Computed values

compound & system & theory & remark & mean energy of the lowest minority-spin Ce f level in the conduction band (above the valence band edge) [eV] & bottom of the lowest minority-spin Ce f level in the conduction band (above the valence band edge) [eV] & top of the lowest minority-spin Ce f level in the conduction band (above the valence band edge) [eV] & filling of the lowest minority-spin Ce f level in the conduction band [%] & share on Ce of the lowest minority-spin Ce f level in the conduction band [%] \\
\hline
Ce_Sr-doped cubic SrTiO$_3$ (Pm-3m) at 6.25% Sr-site occupancy (1.0×10^21 cm^-3) & periodic dopants in charge state q = 0, undoped lattice parameters from r2SCAN, w/o SOC & DFT-r2SCAN & not checked against measurements; forms that distort the whole host were lower & 3.84 & 3.72 & 4.21 & 0.0 & 68 \\